Simulation summary

## Ca₂Sb₂S₅ (space group P2₁/c)
r²SCAN and r²SCAN+rVV10 results
static εr: 15.1